PBEsol+DMFT run on manganese gold selenide (MnAuSe4) (space group P2/m, No. 10), cadmium dopant on a manganese site, 12.5% Cd finished: max. long-lived d moment (PM state) = 2.613 μB, highest instantaneous on-site magnetic moment of the d electrons = 2.958 μB